* SiO₂ on (001) silicon, Si dangling bond (backed by three Si, a model of the Pb1 centre) with N in place of the Si near the interface, 0.7 Å into the Si from interface 2: DFT-r2SCAN (remark: one site in one model; one charge is only metastable; the same calculation in HSE06 missed its lab check) E(0/-2) − EV, with EV of Si 1.39 eV